Calculated properties

| formula | case | functional | remark | result |
|---|---|---|---|---|
| amorphous phase of InGaZnO₄ | reaction In-O + H2 → In-H + H-O of one molecule with one In-O bond, at one 2.2 Å bond picked for a low transition state, with the attacked In bonded to 5 O, and the leaving O to 2 Zn and 2 In at angles of 103°, 104° and 105° to the bond | r²SCAN+rVV10 | barely checked against measurements; a learned potential made the glass; other bonds change too; probably about 0.2 eV too low, to judge by coupled cluster on molecules; the search is unsure in glasses with a metal; reducing the cations instead may be far more favourable; includes a lasting rearrangement of the glass | ΔE‡ (relative to the separated gas molecule and glass) 0.97 eV |
| Si0.5Ge0.5(100)-(2×1), with one Cl on each dimer atom | etch step (*Si)SiCl3 + Cl(g) → *Si• + SiCl4(g) (Cl• breaking the last Si-Si back bond; once the site has reacted with 2 Cl2), at a site where one Si atom starts bonded to Cl at 2.05, Cl at 2.06, Cl at 2.06, Si at 2.46 Å, 1.22 nm² cell | HSE06-D3(BJ)//r²SCAN+rVV10 | this method missed its lab check on barriers; includes the strain of a crowded layer; one random arrangement of the alloy; semilocal DFT tends to lower or remove radicals' barriers; without the halogen atom's spin-orbit coupling | transition-state energy vs. reactants at infinite separation 0.25 eV |
| amorphous SiOCN with 11 at.% H (Si₄₀O₄₀N₁₈C₁₀H₁₄ model) | reaction Si-O + H2S → Si-SH + H-O of one molecule with one Si-O bond, mean over 3 typical bonds | r²SCAN+rVV10 | barely checked against measurements; the glass is a bond-switching model; probably about 0.2 eV too low, to judge by coupled cluster on molecules; at some sites the attacked bond doesn't fully break | ΔE‡ (relative to the separated gas molecule and glass) 2.52 eV; energy barrier relative to the most stable pre-reaction complex at the bond 2.51 eV |
| α-cristobalite SiO2(101) with 4.9 single silanols per nm² | etch step (*O)SiF3 + HF(g) + NH3(g) → *OH + NH3(g) + SiF4(g) (HF breaking the last Si-O back bond, with NH3 as the proton's relay), 1.63 nm² cell | HSE06-D3(BJ)//r²SCAN+rVV10 | r2SCAN+rVV10 missed its lab check on barriers; a barrierless path may exist; a higher saddle may lie on the way; a lower path may exist; the saddle covers only a later part of the step | relative TS energy (separated reactants = 0) -1.00 eV |
| x = 1.75 composition of a-SiOₓ modeled by Si₄₀O₇₀ | reaction Si-O + HBr → Si-Br + H-O of one molecule with one Si-O bond, at one 1.63 Å bond picked as typical, with the attacked Si bonded to 3 O and 1 Si, and the leaving O to 2 Si at an angle of 147° to the bond | rev-vdW-DF2 on r²SCAN+rVV10 geometries | barely checked against measurements; the glass is a bond-switching model; probably about 0.2 eV too low, to judge by coupled cluster on molecules; the attacked bond doesn't fully break; a higher saddle may lie on the way | ΔE‡ (relative to the separated gas molecule and glass) 1.53 eV; energy barrier relative to the most stable pre-reaction complex at the bond 0.67 eV |
| amorphous phase of Si₄O₅N₂ | reaction Si-O + HCl → Si-Cl + H-O of one molecule with one Si-O bond, at one 1.63 Å bond picked for a low transition state, with the attacked Si bonded to 3 O and 1 N, and the leaving O to 2 Si at an angle of 131° to the bond | rev-vdW-DF2 on r²SCAN+rVV10 geometries | barely checked against measurements; a learned potential made the glass; probably about 0.2 eV too low, to judge by coupled cluster on molecules; the attacked bond doesn't fully break | ΔE‡ (relative to the separated gas molecule and glass) 0.49 eV; energy barrier relative to the most stable pre-reaction complex at the bond 0.90 eV |
| amorphous phase of Na₂Si₂O₅ | reaction Na-O + H2 → Na-H + H-O of one molecule with one Na-O bond, at one 2.24 Å bond picked as typical, with the attacked Na bonded to 5 O, and the leaving O to 1 Si and 3 Na at angles of 86°, 116° and 120° to the bond | r²SCAN on r²SCAN+rVV10 geometries | barely checked against measurements; a learned potential made the glass; other bonds change too; probably about 0.2 eV too low, to judge by coupled cluster on molecules; the search is unsure in glasses with a metal; the attacked bond doesn't fully break; includes a lasting rearrangement of the glass | ΔE‡ (relative to the separated gas molecule and glass) 1.67 eV |
| Si₃₆O₇₅H₆ model of amorphous SiO₂ with a 1:6 OH-to-Si ratio | reaction Si-O + HBr → Si-Br + H-O of one molecule with one Si-O bond, mean over 3 typical bonds | rev-vdW-DF2 on r²SCAN+rVV10 geometries | barely checked against measurements; the glass is a bond-switching model; probably about 0.2 eV too low, to judge by coupled cluster on molecules; at some sites the attacked bond doesn't fully break; at some sites a higher saddle may lie on the way | ΔE‡ (relative to the separated gas molecule and glass) 1.72 eV; energy barrier relative to the most stable pre-reaction complex at the bond 1.56 eV |
| hydrogenated amorphous SiC with 42 atomic percent hydrogen (simulated as Si₄₀C₄₄H₆₀) | reaction Si-Si + CH3OH → Si-OCH3 + H-Si of one molecule with one Si-Si bond, mean over 3 typical bonds | r²SCAN+rVV10 | barely checked against measurements; the glass is a bond-switching model; probably about 0.2 eV too low, to judge by coupled cluster on molecules; many such bonds gave no path | ΔE‡ (relative to the separated gas molecule and glass) 2.72 eV; energy barrier relative to the most stable pre-reaction complex at the bond 1.63 eV |
| amorphous GeSe2 | reaction Ge-Se + HF → Ge-F + H-Se of one molecule with one Ge-Se bond, mean over 3 typical bonds | r²SCAN on r²SCAN+rVV10 geometries | barely checked against measurements; a learned potential made the glass; probably about 0.2 eV too low, to judge by coupled cluster on molecules; a higher saddle may lie on the way; at some sites it includes a lasting rearrangement of the glass | ΔE‡ (relative to the separated gas molecule and glass) 1.09 eV |
| BPSG (Si₂₈B₆P₄O₇₅ model, Si:B:P = 14:3:2) | reaction Si-O + H2S → Si-SH + H-O of one molecule with one Si-O bond, lowest found in a search over such bonds | r²SCAN on r²SCAN+rVV10 geometries | barely checked against measurements; the glass is a bond-switching model; probably about 0.2 eV too low, to judge by coupled cluster on molecules; includes a lasting rearrangement of the glass | ΔE‡ (relative to the separated gas molecule and glass) 1.35 eV |
| OSG (SiCOH) with one methyl group per Si atom (modeled as Si₂₂C₂₂O₃₃H₆₆) | reaction Si-CH3 + HBr → Si-Br + CH4 of one molecule with one Si-CH3 bond, at one 1.84 Å bond picked for a low transition state, with the attacked Si bonded to 3 O and 1 C, and the leaving C to 3 H and 1 Si at angles of 111°, 111° and 112° to the bond | r²SCAN+rVV10 | barely checked against measurements; the glass is a bond-switching model; probably about 0.2 eV too low, to judge by coupled cluster on molecules | ΔE‡ (relative to the separated gas molecule and glass) 1.00 eV; energy barrier relative to the most stable pre-reaction complex at the bond 1.49 eV |
| amorphous ZnSnO3 | reaction Sn-O + NH3 → Sn-NH2 + H-O of one molecule with one Sn-O bond, mean over 3 typical bonds | r²SCAN on r²SCAN+rVV10 geometries | barely checked against measurements; a learned potential made the glass; probably about 0.2 eV too low, to judge by coupled cluster on molecules; the search is unsure in glasses with a metal; at some sites the attacked bond doesn't fully break; a higher saddle may lie on the way; at some sites the energy may include a settling of the glass; at some sites it includes a lasting rearrangement of the glass | ΔE‡ (relative to the separated gas molecule and glass) 2.66 eV |
| amorphous Zn2SiO4 | reaction Si-O + NH3 → Si-NH2 + H-O of one molecule with one Si-O bond, at one 1.65 Å bond picked for a low product, with the attacked Si bonded to 4 O, and the leaving O to 1 Si and 2 Zn at angles of 119° and 123° to the bond | r²SCAN+rVV10 | barely checked against measurements; a learned potential made the glass; other bonds change too; probably about 0.2 eV too low, to judge by coupled cluster on molecules; the search is unsure in glasses with a metal | ΔE‡ (relative to the separated gas molecule and glass) 1.62 eV |
| amorphous phase of GeO₂ | reaction Ge-O + HBr → Ge-Br + H-O of one molecule with one Ge-O bond, at one 1.74 Å bond picked for a low product, with the attacked Ge bonded to 4 O, and the leaving O to 2 Ge at an angle of 136° to the bond | PBE0-D3(BJ) on r²SCAN+rVV10 geometries | barely checked against measurements; a learned potential made the glass; probably about 0.2 eV too low, to judge by coupled cluster on molecules; the attacked bond doesn't fully break | ΔE‡ (relative to the separated gas molecule and glass) 0.18 eV; energy barrier relative to the most stable pre-reaction complex at the bond 0.62 eV |
| amorphous phase of Zr₂Al₂O₇ | reaction Al-O + H2 → Al-H + H-O of one molecule with one Al-O bond, at one 2.08 Å bond picked as typical, with the attacked Al bonded to 5 O, and the leaving O to 2 Al and 2 Zr at angles of 91°, 94° and 109° to the bond | PBE0-D3(BJ) on r²SCAN+rVV10 geometries | barely checked against measurements; a learned potential made the glass; other bonds change too; probably about 0.2 eV too low, to judge by coupled cluster on molecules; the search is unsure in glasses with a metal; a higher saddle may lie on the way | ΔE‡ (relative to the separated gas molecule and glass) 1.78 eV; energy barrier relative to the most stable pre-reaction complex at the bond 1.00 eV |
| amorphous phase of HfSiO₄ | reaction Hf-O + CH3OH → Hf-OCH3 + H-O of one molecule with one Hf-O bond, at one 2.19 Å bond picked as typical, with the attacked Hf bonded to 7 O, and the leaving O to 1 Si and 2 Hf at angles of 87° and 136° to the bond | rev-vdW-DF2 on r²SCAN+rVV10 geometries | barely checked against measurements; a learned potential made the glass; other bonds change too; probably about 0.2 eV too low, to judge by coupled cluster on molecules; the search is unsure in glasses with a metal; the attacked bond doesn't fully break | ΔE‡ (relative to the separated gas molecule and glass) 1.98 eV |
| amorphous Nb2O5 | reaction Nb-O + CH3OH → Nb-OCH3 + H-O of one molecule with one Nb-O bond, mean over 3 typical bonds | rev-vdW-DF2 on r²SCAN+rVV10 geometries | barely checked against measurements; a learned potential made the glass; probably about 0.2 eV too low, to judge by coupled cluster on molecules; the search is unsure in glasses with a metal; at some sites the attacked bond doesn't fully break; the search may have missed a lower form; at some sites it includes a lasting rearrangement of the glass | ΔE‡ (relative to the separated gas molecule and glass) 1.18 eV |
| non-crystalline SiCN hydrogenated to 21 at.% H (cell formula Si₄₆N₃₂C₂₆H₂₈) | reaction Si-H + HBr → Si-Br + H2 of one molecule with one Si-H bond, at one 1.49 Å bond picked as typical, with the attacked Si bonded to 1 H, 1 N and 2 C, and the leaving H to 1 Si | PBE0-D3(BJ) on r²SCAN+rVV10 geometries | barely checked against measurements; the glass is a bond-switching model; this glass's gap and easiest reactions may be those of defects; probably about 0.2 eV too low, to judge by coupled cluster on molecules | ΔE‡ (relative to the separated gas molecule and glass) 1.57 eV; energy barrier relative to the most stable pre-reaction complex at the bond 0.48 eV |
| amorphous phase of As₂Se₃ | reaction As-Se + H2 → As-H + H-Se of one molecule with one As-Se bond, lowest found in a search over such bonds | r²SCAN+rVV10 | barely checked against measurements; a learned potential made the glass; probably about 0.2 eV too low, to judge by coupled cluster on molecules | ΔE‡ (relative to the separated gas molecule and glass) 1.10 eV |
| amorphous La2Si2O7 | reaction Si-O + NH3 → Si-NH2 + H-O of one molecule with one Si-O bond, at one 1.71 Å bond picked as typical, with the attacked Si bonded to 4 O, and the leaving O to 2 Si and 1 La at angles of 88° and 127° to the bond | r²SCAN on r²SCAN+rVV10 geometries | barely checked against measurements; a learned potential made the glass; other bonds change too; probably about 0.2 eV too low, to judge by coupled cluster on molecules; the search is unsure in glasses with a metal; the highest of 2 saddles; includes a lasting rearrangement of the glass; a higher saddle may lie on the way | ΔE‡ (relative to the separated gas molecule and glass) 2.32 eV |
| sp²-bonded amorphous BN | reaction B-N + H2S → B-SH + H-N of one molecule with one B-N bond, at one 1.51 Å bond picked as typical, with the attacked B bonded to 3 N, and the leaving N to 3 B at angles of 102° and 125° to the bond | PBE0-D3(BJ) on r²SCAN+rVV10 geometries | barely checked against measurements; the glass is a bond-switching model; probably about 0.2 eV too low, to judge by coupled cluster on molecules; the highest of 3 saddles; a higher saddle may lie on the way | ΔE‡ (relative to the separated gas molecule and glass) 2.79 eV; energy barrier relative to the most stable pre-reaction complex at the bond 2.99 eV |
| amorphous LaAlO3 | reaction Al-O + H2 → Al-H + H-O of one molecule with one Al-O bond, at one 1.76 Å bond picked as typical, with the attacked Al bonded to 4 O, and the leaving O to 2 Al and 1 La at angles of 113° and 125° to the bond | r²SCAN+rVV10 | barely checked against measurements; a learned potential made the glass; other bonds change too; probably about 0.2 eV too low, to judge by coupled cluster on molecules; the search is unsure in glasses with a metal; the attacked bond doesn't fully break | ΔE‡ (relative to the separated gas molecule and glass) 2.20 eV |
| organosilicate glass (SiCOH) with one methyl group to three Si (modelled as Si30C10O55H30) | reaction Si-CH3 + HBr → Si-Br + CH4 of one molecule with one Si-CH3 bond, lowest found in a search over such bonds | r²SCAN on r²SCAN+rVV10 geometries | barely checked against measurements; the glass is a bond-switching model; probably about 0.2 eV too low, to judge by coupled cluster on molecules | ΔE‡ (relative to the separated gas molecule and glass) 1.55 eV |
| clean GaAs(001) beta2(2x4) | reaction Sb(CH3)3(g) → Sb(CH3)2* + CH3* (dissociative adsorption) at the two atoms of one dimer (bare As and bare As), the dimer is a top one, 2.55 nm² cell | rev-vdW-DF2//r²SCAN+rVV10 | r2SCAN+rVV10 missed its lab check on barriers; a higher saddle may lie on the way | saddle-point energy relative to the separated reactants 1.78 eV; energy barrier of the reverse step 1.07 eV |
| H-free a-SiO_xC_y with 9 at.% C (cell composition Si₄₂C₁₀O₆₄) | reaction Si-C + HCl → Si-Cl + H-C of one molecule with one Si-C bond, at one 1.97 Å bond picked for a low transition state, with the attacked Si bonded to 2 O and 2 C, and the leaving C to 4 Si at angles of 84°, 104° and 129° to the bond | r²SCAN on r²SCAN+rVV10 geometries | barely checked against measurements; the glass is a bond-switching model; probably about 0.2 eV too low, to judge by coupled cluster on molecules | ΔE‡ (relative to the separated gas molecule and glass) 1.40 eV; energy barrier relative to the most stable pre-reaction complex at the bond 1.47 eV |
| amorphous phase of Ga₂O₃ | reaction Ga-O + NH3 → Ga-NH2 + H-O of one molecule with one Ga-O bond, at one 1.79 Å bond picked for a low transition state and for a low product, with the attacked Ga bonded to 4 O, and the leaving O to 2 Ga at an angle of 103° to the bond | r²SCAN on r²SCAN+rVV10 geometries | barely checked against measurements; a learned potential made the glass; other bonds change too; probably about 0.2 eV too low, to judge by coupled cluster on molecules; the search is unsure in glasses with a metal; the attacked bond doesn't fully break; includes a lasting rearrangement of the glass | ΔE‡ (relative to the separated gas molecule and glass) 0.03 eV |
| amorphous phase of CaMgSi₂O₆ | reaction Ca-O + NH3 → Ca-NH2 + H-O of one molecule with one Ca-O bond, lowest found in a search over such bonds | r²SCAN+rVV10 | barely checked against measurements; a learned potential made the glass; probably about 0.2 eV too low, to judge by coupled cluster on molecules; the search is unsure in glasses with a metal; the attacked bond doesn't fully break | ΔE‡ (relative to the separated gas molecule and glass) 0.60 eV |
| amorphous Ta2O5 | reaction Ta-O + HBr → Ta-Br + H-O of one molecule with one Ta-O bond, at one 1.9 Å bond picked for a low transition state and for a low product, with the attacked Ta bonded to 5 O, and the leaving O to 2 Ta at an angle of 147° to the bond | r²SCAN on r²SCAN+rVV10 geometries | barely checked against measurements; a learned potential made the glass; probably about 0.2 eV too low, to judge by coupled cluster on molecules; the search is unsure in glasses with a metal; the attacked bond doesn't fully break | ΔE‡ (relative to the separated gas molecule and glass) 1.04 eV; energy barrier relative to the most stable pre-reaction complex at the bond 0.23 eV |
| β-Si3N4(0001) with 6.0 NH2 and 6.0 NH per nm² | etch step (*N)2(*NH)SiH + HCl(g) → (*N)2(*NH)SiCl + H2(g) (HCl replacing H), 1.50 nm² cell | HSE06-D3(BJ)//r²SCAN+rVV10 | r2SCAN+rVV10 missed its lab check on barriers; a higher saddle may lie on the way | relative TS energy (separated reactants = 0) 0.85 eV; backward barrier from the surface-bound products 1.93 eV |
| amorphous GeSe | reaction Ge-Se + H2O → Ge-OH + H-Se of one molecule with one Ge-Se bond, at one 2.37 Å bond picked as typical, with the attacked Ge bonded to 2 Se and 2 Ge, and the leaving Se to 2 Ge at an angle of 107° to the bond | r²SCAN on r²SCAN+rVV10 geometries | barely checked against measurements; a learned potential made the glass; probably about 0.2 eV too low, to judge by coupled cluster on molecules; the highest of 2 saddles | ΔE‡ (relative to the separated gas molecule and glass) 1.69 eV |
| OH/H₂O-terminated GaN(0001) in a 3:1 ratio over all outermost Ga atoms | reaction O-H* + AlMe3 → O-AlMe2* + CH4 (first ligand exchange), 1.05 nm² cell | ωB97M-V//r²SCAN+rVV10 | r2SCAN+rVV10 missed its lab check on barriers; the polar slab has an unscreened field | saddle-point energy relative to the separated reactants -0.84 eV; backward barrier from the adsorbed products 2.23 eV |